DFT results

formula & symmetry & system & functional & remark & result \\
\hline
Al$_{2}$MnNi & #123 & - & PBEsol & - & density of states within about 0.2 eV of the Fermi level 0.474 states/eV per atom; mean Fermi velocity 4.053 10⁵ m/s; spin polarisation near the Fermi level -22.35 %; largest spin moment on one atom 2.178 μB \\
ordered Hf$_{0.5}$Zr$_{0.5}$O$_{2}$ & #115 & under biaxial strain of -1.5% in the (001) plane, other dimensions fixed & PBE & - & energy relative to the unstrained cell 9.974 meV/atom; mean in-plane stress, positive in tension -9.160 GPa \\
ordered Sn$_{0.5}$Si$_{0.5}$O$_{2}$ & #113 & ε$_{biax}$ = -0.75% in the (001) plane & rigid-ion Morse (force field) & - & volume 10 Å³ per atom \\
Si$_{5}$Sn & #156 & - & PET-MAD-S 1.6 (machine-learned potential) & without LO-TO splitting & highest zone-center phonon 494 cm⁻¹ \\
ordered GaP$_{0.5}$As$_{0.5}$ & #115 & in the unit cell of In$_{2}$PAs & GFN1-xTB (tight binding) & - & shear modulus (Hill average) 25.42 GPa; Young's modulus (Hill average) 58.37 GPa; elastic constant C11 63.70 GPa; elastic constant C12 6.85 GPa; elastic constant C13 12.75 GPa; elastic constant C33 56.65 GPa \\
SnGeSi6 & R3m & - & r²SCAN & - & elastic constant C33 177.2 GPa; elastic constant C44 53.80 GPa; Poisson's ratio (Hill average) 0.218; Vickers hardness (empirical estimate) 8.878 GPa; longitudinal speed of sound in a polycrystal 6.925 km/s; transverse speed of sound in a polycrystal 4.161 km/s \\
GaInNSb & #160 & under biaxial strain of +2% in the (0001) plane, other dimensions fixed & PBEsol & - & mean distance to the nearest neighbour 2.201 Å; shortest distance from N to its first shell of neighbours 1.938 Å; longest distance from N to its first shell of neighbours 1.938 Å \\
Co$_{4}$RuSi$_{10}$ & #166 & +3% axial strain in the [0001] direction & PET-OMat-S (machine-learned potential) & - & volume 13 Å³ per atom \\